Calculated properties

We ran DD-PBE0 on diffusion of the Ge interstitial or interstitialcy along the Σ5 (210)[001] symmetric tilt grain boundary in diamond-cubic Si (charge 0) (remark: not checked against measurements) and found that its E(segregated defect) − E(same defect in bulk Si) is -1.37 eV.